{"formula": "AlIr", "sg": "Pm-3m, No. 221", "case": "O at a vacancy of Ir near Ir on Al's site", "xc": "r2SCAN meta-GGA", "O offset from the closest perfect-lattice Ir site [Å]": 1.19}